Calculated properties

[DFT-r2SCAN] low-density amorphous InGaZnO4 (5.53 g/cm³), Ga atom (bonded to 4 O; 3.12 Å from the defect) at interstitial H (charge -1; as H on metal; nearest metals Ga at 1.6 Å, Zn at 1.7 Å, Ga at 3.1 Å, Ga at 3.1 Å and Ga at 3.1 Å) (remark: such values missed their lab check; a learned potential made the glass; usually not the lowest form at this charge): ⁷¹Ga quadrupolar coupling constant C_Q = -19.4 MHz, asymmetry parameter η of the electric field gradient tensor = 0.37